Nb2TiSnS8 (P-1, triclinic) | optB86b-vdW (remark: doubtful: it includes the strain energy of another functional's geometry) | mixing enthalpy with respect to C2/m NbSnS4 and C2/m NbTiS4 37.07 meV atom⁻¹